First-principles data

ordered Si₀.₇₅Ge₀.₂₅C in Cm, Cm order with 33% unlike pairs by hybrid DFT (HSE06) → calculated band gap 3.05 eV
Al₃As₂Sb in Immm by MACE-MPA-0 (machine-learned potential) → volume 20.1 Å³/atom
UIrGa₅ in P4/mmm by WC → density of states within about 0.2 eV of the Fermi level 0.569 states/eV per atom
Sc₂FeVO₆ in R3 by rMS-RPBEl → density of states within about 0.2 eV of the Fermi level 0.996 states/eV per atom, spin polarisation near the Fermi level 18.39 %, largest spin moment on one atom 3.882 μB
C₂₃H₁₁F₅Se₂S₂ in P-1 by rVV10 → lowest optical phonon at the zone centre (negative if imaginary) 37.39 cm⁻¹
Si₂BiO₃ in Cmcm by r2SCAN+rVV10 → calculated band gap 0.00 eV
Ti₆ZnSn in P4/mmm, +0.75% biaxial strain in the (001) plane by DFT (r2SCAN) → density of states within about 0.2 eV of the Fermi level 1.049 states/eV per atom, energy relative to the unstrained cell 0.845 meV/atom, mean in-plane stress, positive in tension 1.251 GPa
Pb₃Ge₇ in I-4m2 by DFT-LDA → density of states within about 0.2 eV of the Fermi level 0.409 states/eV per atom
SrCaIrRh₃ in R3m, +2% biaxial strain in the (11-20) plane by PET-MAD-S 1.6 (machine-learned potential) → volume 18.8 Å³/atom
CoNiAl₁₂ in P-1, +2.4% uniaxial strain along [001], other dimensions held by DFT (r2SCAN) → density of states within about 0.4 eV of the Fermi level 0.381 states/eV per atom
Ta5Mn4Ni in P4/mmm, at 16 GPa by DFT (PBEsol) → density of states within about 0.2 eV of the Fermi level 0.545 states/eV per atom
PbSn₂ZnTe₄ in Pmm2 by DFT-LDA → volume 29.0 Å³/atom
BaSrLaNbO6 in Cm by B1WC → calculated band gap 4.68 eV
Pd₈Si₂Bi in C2/m by optB88-vdW (remark: doubtful: it includes the strain energy of another functional's geometry) → energy of formation -0.44 eV/atom
BaPd₂S₄ in P2₁/m, +1.6% biaxial strain in the (001) plane by PET-OMat-S (machine-learned potential) → volume 23.3 Å³/atom
MoPtGa in Cmmm by SevenNet-l3i5 (machine-learned potential) → energy of formation -0.22 eV/atom
HgGeSe in Pmn2₁, +3.6% biaxial strain in the (001) plane, other dimensions held by DFT-LDA → mean in-plane stress, positive in tension 2.410 GPa
BaZrPd₂Sb₂ in P-3m1 by PBEsol+DMFT → largest lasting moment of a d shell in the paramagnet 0.000 μB, largest instantaneous moment of a d shell 0.691 μB, mass enhancement of the quasiparticles 1.007
Ti₃ZrBi₂P₂ in P3m1, on the lattice of Hf3ZrBi2P2 by DFT (r2SCAN) → elastic constant C33 129.8 GPa, elastic constant C44 65.08 GPa, Poisson's ratio (Hill average) 0.214, longitudinal speed of sound in a polycrystal 4.512 km/s, transverse speed of sound in a polycrystal 2.723 km/s, elastic Debye temperature 322.6 K
HfWS₄ in C2/m, on the lattice of HfTiS4 by LAK → density of states within about 0.2 eV of the Fermi level 0.597 states/eV per atom
NbCoSe₂ in P-4m2, +3.6% biaxial strain in the (001) plane by DFT-LDA → net moment 0.07 μB/atom
InGa₅P₂As₄ in Pm, -1.2% biaxial strain in the (001) plane by DFT (r2SCAN) → calculated smallest direct gap 1.035 eV
Al₂B₄N₅P in P3m1 by SCAN (remark: doubtful: it includes the strain energy of another functional's geometry) → energy of formation -0.67 eV/atom
Ni₃Pt₄Cu in P4/mmm, +3% uniaxial strain along [001], other dimensions held by DFT-LDA → density of states within about 0.2 eV of the Fermi level 1.506 states/eV per atom, spin polarisation near the Fermi level -35.63 %, largest spin moment on one atom 0.635 μB, magnetocrystalline anisotropy (positive for an easy axis) 0.221 meV/atom, magnetocrystalline anisotropy per volume (positive for an easy axis) 2.721 MJ/m³, orbital moment of the most magnetic element 0.004 μB